Calculated properties

harmonic transition-state theory on RPBE//rev-vdW-DF2 run on cyclo[C(CH₂CH)CHCHCHCH]_ad + O_ad → cyclo[C(CH₂C)CHCHCHCH]_ad + OH_ad on the (100) surface of Ir finished: log10 of the reverse rate constant in s⁻¹ at 300 °C, per site at unit coverages = 7.6
harmonic transition-state theory on RPBE//rev-vdW-DF2 run on loss of one O atom from adsorbed RuO₃ to the Ru(0001) surface, leaving RuO₂* and O*, at a silicon precoverage of 15.7 atoms per nm², in-plane cell area 1.02 nm² (remark: the barrier may be far too high, as the path may not begin at the reactant's lowest pose; the layer is metastable; only an estimate, as no saddle converged) finished: log10 of the reverse rate constant in s⁻¹ at 300 °C, per site at unit coverages = 1.9